First-principles data

## MgRhY (P-62m, No. 189)
TASK results
density of states N(E) averaged over approximately E$_F$ ± 0.2 eV: 0.475 states/eV per atom

## C$_4$HfMoNb$_2$ (C2/m, No. 12), (010) surface, 6.3 Å thick
HSE12s results
density of states N(E) averaged over approximately E$_F$ ± 0.2 eV: 0.304 states/eV per atom

## HgZn2SSe2 (Imm2), I substituting for Se (next to 2 Hg and 2 Zn), 1 in 10
PBEsol results
substitutional energy: 0.9 eV

## F$_6$Li$_2$Zr (P-31m, No. 162), (11-20) surface, 7.5 Å thick
HISS results
E$_{vac}$ − E$_{CBM}$: 2.6 eV

## PPd$_2$Sn (Pnma, No. 62), (010) surface, 9.2 Å thick
PBEsol results
density of states N(E) averaged over approximately E$_F$ ± 0.2 eV: 0.515 states/eV per atom

## CaIrSn (P-62m, No. 189), (10-10) surface, 6.2 Å thick
r²SCAN results
surface energy: 1.1 J/m2

## O$_2$Pa (Fm-3m, No. 225), (110) surface, 3.8 Å thick
r2SCAN+SOC results
vacuum work function: 2.3 eV

## AlHf$_2$Si$_2$ (Immm, No. 71)
r²SCAN results
density of states N(E) averaged over approximately E$_F$ ± 0.4 eV: 0.400 states/eV per atom

## Co2Ag2Cu3 (Cm), Pd substituting for Ag (next to 4 Ag, 5 Co and 3 Cu), 1 in 10
HSE12s results
remark: doubtful: the run may have ended in a false, metastable or unconverged electronic or spin state
degree of spin polarisation around E$_F$: -15.63 %
total spin moment per cell: 19.87 Bohr magnetons
largest atomic spin magnetic moment: 2.069 Bohr magnetons

## CoP$_2$U (P4/nmm, No. 129), (100) surface, 5.5 Å thick
BEEF-vdW results
total magnetic moment per atom: 0.5 μB per atom

## BiSc$_4$SeTe$_2$ (P2/m, No. 10), S$_{\mathrm{Se}}$, 1 out of 4
HSE06 results
substitutional energy: -0.7 eV

## CrMg$_3$Pt$_{12}$ (P4/mmm, No. 123), Co$_{\mathrm{Pt}}$ (site 3 of 5), 1 out of 24
MACE-MPA-0 (machine-learned potential) results
substitutional energy: 0.8 eV

## BNi$_2$Pd (Cmcm, No. 63), (001) surface, 13.3 Å thick
EV93 results
vacuum work function: 3.6 eV

## Cr8Ru (I4/mmm), (110) surface, 6.0 Å film
r²SCAN results
remark: doubtful: the cells may be in different spin or electronic states, so their differences needn't come from the stated change
vacuum work function: 4.8 eV

## NiO$_6$Sb$_2$ (P4$_2$/mnm, No. 136)
HSE06 results
volume per atom: 11 Å3/atom

## HfPTi (P31m, No. 157), neutral V$_{\mathrm{P}}$ (next to 6 Hf and 3 Ti), 27-atom supercell
HSE06 results
density of states N(E) averaged over approximately E$_F$ ± 0.4 eV: 0.473 states/eV per atom

## LaNbO4 (I41/a), Ru substituting for Nb, 1 in 8
PBEsol results
substitutional energy: 7.8 eV

## NPtV$_3$ (C2/m, No. 12)
r2SCAN+SOC results
remark: doubtful: it includes the strain energy of another functional's geometry
E$_f$: -0.8 eV atom⁻¹

## ScSnZn (Pnma, No. 62), (001) surface, 12.3 Å thick
HSEsol results
remark: doubtful: it includes the strain energy of another functional's geometry
surface energy: 1.1 J/m2

## BiScSe$_3$ (P2$_1$/m, No. 11)
HSE06 results
volume per atom: 29 Å3/atom

## Ti$_4$Zr (I4/m, No. 87), (100) surface, 13.1 Å thick
r²SCAN results
vacuum work function: 3.6 eV

## Ga5AlP3As3 (P3m1), neutral As vacancy (site 2 of 3), 36-atom cell
HSE06 results
theoretical widest gap in the density of states around E$_F$: 0.301 eV
theoretical energy gap between occupied and unoccupied states: 0.000 eV

## AgCrTe$_2$ (R-3m, No. 166), (10-10) surface, 5.7 Å thick
r2SCAN+rVV10 results
theoretical band gap: 0.0 eV

## Br$_3$K (R-3m, No. 166), neutral V$_{\mathrm{K}}$, 32-atom supercell
r²SCAN results
total spin moment per cell: 0.993 Bohr magnetons
largest atomic spin magnetic moment: 0.050 Bohr magnetons